DFT results

orthorhombic CuSrBaO3 in Imm2 by GGA-PBE → E − E(C2/m order, 56% unlike pairs) 7.964 meV/atom
Sn3S2Se4 in C2/m, C2/m order with 44% unlike pairs by PET-OMat-S+D3(BJ) (machine-learned potential) → E − E(C2/m order, 56% unlike pairs) -1.069 meV/atom